DFT-r2SCAN gives OsTlCl6 [R-3m] a largest spin moment on one atom of 1.753 μB.
DFT-HSE06 gives triclinic Ta₂CuO₆(100) surface [P1̄] (7.3 Å film) (remark: not the ground state) a largest spin moment on one atom of 0.769 μB.
DFT-r2SCAN predicts that Zn substituting for In in delafossite AgInO2 [R-3m] (1 in 7) has a largest spin moment on one atom of 0.074 μB.
HISS gives monoclinic CrSc₂F₈(110) surface [C2/m] (15.3 Å film) a largest spin moment on one atom of 3.335 μB.